r2SCAN meta-GGA predicts that Co1 Ga1 Mn1 Rh1 (F-43m) has a D(EF) of 0.26 per eV per atom.
r2SCAN meta-GGA predicts that Hf5 Mg1 Zn6 (Immm) has a number of 5d electrons per hafnium atom in filled states of 3.7, an occupied Hf 5d band centre relative to EF of -1.99 eV, a number of 3d electrons per zinc atom in filled states of 9.9 and an occupied Zn 3d band centre relative to EF of -7.45 eV.